Simulation summary

Within r2SCAN, RuAsTe (P21/c, No. 14) ([100], [010] shear strain component = +5.4%) is found to have an energy difference ΔE with respect to the unstrained lattice of 18.90 meV atom⁻¹ and a shear stress τ of 5.597 GPa.